According to DFT-r2SCAN, Li₃Ba₃CaLuHfO₉ [C222₁, no. 20] has a shear modulus G of 54 GPa and a Young's modulus E of 137 GPa.